Calculated properties

r2SCAN meta-GGA predicts that MnScTi2 (No. 194) has a maximum magnetic moment on an individual atom of 3.77 μB, a spontaneous magnetization of 0.40 T, an absolute DOS spin polarization at EF of 19 % and an energy of the lowest non-ferromagnetic order relative to the ferromagnetic state of 59 meV per magnetic atom.